gadolinium iron silicide GdFeSi (P4/nmm, #129) by DFT (r2SCAN) => net magnetic moment μ 1.8 Bohr magnetons per atom; vs lab value: saturation moment per atom = 2.37 μB (PbFCl type)